Calculated properties

r2SCAN and r2SCAN+rVV10 gives Na3Sr3GaP4 (space group P6_3mc, No. 186) (remark: signs depend on the cell's orientation) a Pockels coefficient r33 of -2.47 pm/V, a Pockels coefficient r13 of 1.93 pm/V and a Pockels coefficient r51 of 1.68 pm/V.
r2SCAN gives ZnTiN2 (space group P3m1) (remark: signs depend on the cell's orientation) a Pockels coefficient r51 of 30.0 pm/V, a Pockels coefficient r22 of -1.20 pm/V, a Pockels coefficient r13 of 0.12 pm/V and a Pockels coefficient r33 of 0.02 pm/V.
r2SCAN predicts that BaMg2Ga2N4 (space group Cm, No. 8) (remark: signs depend on the cell's orientation) has a Pockels coefficient r23 of -0.63 pm/V, a Pockels coefficient r42 of -0.31 pm/V, a Pockels coefficient r51 of 0.25 pm/V and a Pockels coefficient r13 of 0.23 pm/V.
r2SCAN and r2SCAN+rVV10 gives BaSrMgSbAs (space group Cmc21) (remark: signs depend on the cell's orientation) a Pockels coefficient r33 of -2.31 pm/V, a Pockels coefficient r23 of 1.47 pm/V, a Pockels coefficient r42 of 0.93 pm/V, a Pockels coefficient r13 of 0.38 pm/V and a Pockels coefficient r51 of 0.22 pm/V.
r2SCAN and r2SCAN+rVV10 predicts that Cd3Te2Se (space group Cc, No. 9) (remark: signs depend on the cell's orientation) has a Pockels coefficient r51 of -2.88 pm/V, a Pockels coefficient r13 of -2.82 pm/V, a Pockels coefficient r31 of 0.03 pm/V and a Pockels coefficient r53 of 0.02 pm/V.
r2SCAN gives SrAl2O4 (space group P21) (remark: signs depend on the cell's orientation) a Pockels coefficient r22 of 1.04 pm/V, a Pockels coefficient r32 of 0.61 pm/V, a Pockels coefficient r52 of -0.38 pm/V, a Pockels coefficient r12 of 0.37 pm/V, a Pockels coefficient r61 of -0.31 pm/V and a Pockels coefficient r43 of 0.14 pm/V.
r2SCAN gives SrCaLaBiO6 (space group Pc, No. 7) (remark: signs depend on the cell's orientation) a Pockels coefficient r13 of 2.95 pm/V, a Pockels coefficient r23 of -2.91 pm/V, a Pockels coefficient r11 of 2.55 pm/V, a Pockels coefficient r31 of -2.30 pm/V, a Pockels coefficient r42 of -2.11 pm/V and a Pockels coefficient r51 of 1.78 pm/V.
r2SCAN gives Ag5PS4Cl2 (space group Amm2, No. 38) (remark: signs depend on the cell's orientation) a Pockels coefficient r33 of -5.80 pm/V, a Pockels coefficient r51 of -4.15 pm/V, a Pockels coefficient r42 of 2.39 pm/V, a Pockels coefficient r23 of 1.60 pm/V and a Pockels coefficient r13 of -0.69 pm/V.
r2SCAN predicts that MgHgSi2P4 (space group I-4) (remark: signs depend on the cell's orientation) has a Pockels coefficient r63 of 3.47 pm/V, a Pockels coefficient r41 of 3.46 pm/V, a Pockels coefficient r13 of -0.21 pm/V and a Pockels coefficient r51 of -0.10 pm/V.
r2SCAN and r2SCAN+rVV10 predicts that SrAs2O4 (space group C2, No. 5) (remark: signs depend on the cell's orientation) has a Pockels coefficient r41 of 0.06 pm/V and a Pockels coefficient r63 of 0.02 pm/V.
r2SCAN predicts that CaZrSi2O7 (space group C2, No. 5) (remark: signs depend on the cell's orientation) has a Pockels coefficient r12 of -0.21 pm/V and a Pockels coefficient r61 of 0.13 pm/V.
r2SCAN gives cobalt sulfarsenide (CoAsS) (space group Pca2_1, No. 29) (remark: signs depend on the cell's orientation) a Pockels coefficient r33 of 1.09 pm/V, a Pockels coefficient r23 of 0.21 pm/V, a Pockels coefficient r42 of 0.19 pm/V, a Pockels coefficient r13 of 0.03 pm/V and a Pockels coefficient r51 of 0.00 pm/V.